interstitially incorporated Au in amorphous La2O3, charge state q = 0, lowest-energy site per supercell, averaged over supercells / DFT (r2SCAN) (remark: this method missed its lab check; a learned potential made the glass; charge or spin leaves the guest in some cells) / nearest-neighbour distance from Au: 2.09 angstrom